Task: estimate the DFT-HSE06 result for tetragonal Ca₄As₂S (I4̄2d).
Answer: theoretical Eg (direct) 2.39 eV and bandgap calculated with spin–orbit coupling (SOC) 2.31 eV

Q: What does r²SCAN+rVV10 give for I4/mcm Nb5Si3(110) on P21/m ZrTe3(001)?
A: The work per unit area to separate the interface into two free surfaces is 2.03 J/m^2, the minimum distance across the interface d_min is 2.78 Å and the CPD is -0.984 eV.